First-principles data

formula	system	method	remark	base-10 logarithm of the uptake rate on Mo(110) relative to SiO2 at 250 °C	base-10 logarithm of the uptake rate on Mo(110) relative to SiO2 at 400 °C	base-10 logarithm of the uptake rate on Mo(110) relative to SiO2 at 550 °C
clean Mo(110) compared with amorphous SiO2 with an OH density of 4.1 nm⁻²	initial uptake of WCl5 with no inhibitor, at 10 Pa precursor	transition-state theory on rev-vdW-DF2//r2SCAN+rVV10 (no better than guessing on published processes)	this method missed its lab check on sticking probabilities; first steps on ideal surfaces, not a film's selectivity; one patch of a glass that a learned potential made; the slab has a lower form; this approach missed its lab check on selectivity; uptake on Mo(110) may be too high	1.3	2.0	2.3